Calculated properties

According to r2SCAN+rVV10, the point defect Vac_Sn^0 (site 5 of 5) in ordered Si0.5Sn0.5 in No. 8 (30-atom cell) has an average DOS within approximately ±0.4 eV of the Fermi level of 0.184 states/eV per atom.
According to r2SCAN, SrAg2 in No. 74 has an average DOS within approximately ±0.4 eV of the Fermi level of 0.377 states/eV per atom.
At the r2SCAN level, La2Mn3Ir3Ge4 in No. 10 shows an average DOS within approximately ±0.4 eV of the Fermi level of 0.535 states/eV per atom, a degree of spin polarisation around E_F of -16.86 % and a maximum spin magnetic moment on a single atom of 3.213 Bohr magnetons.
At the PBE level, the point defect Cd_Zn in PdZnAl4 in No. 97 (1 in 4) shows an average DOS within approximately ±0.4 eV of the Fermi level of 0.352 states/eV per atom.
According to vdW-DF2, the point defect Vac_Ti^0 (site 1 of 3) in Ti4Mo4C5 in No. 8 (26-atom cell) has an average DOS within approximately ±0.4 eV of the Fermi level of 0.575 states/eV per atom.
According to r2SCAN, the point defect O_i^0 in ordered In0.5Ga0.5Te in No. 10 (24-atom cell) has an average DOS within approximately ±0.4 eV of the Fermi level of 0.378 states/eV per atom.
At the PBE+D3(BJ) level, the point defect Vac_Ag^0 (site 2 of 2) in LiAg in No. 156 (36-atom cell) shows an average DOS within approximately ±0.4 eV of the Fermi level of 0.345 states/eV per atom.
At the LDA level, the point defect Sb_Se (site 1 of 4) in TaWS2Se2 in No. 156 (1 in 12) (remark: doubtful: the average over energy may be far from the value at the Fermi level itself, and can even change the other way) shows an average DOS within approximately ±0.4 eV of the Fermi level of 0.367 states/eV per atom.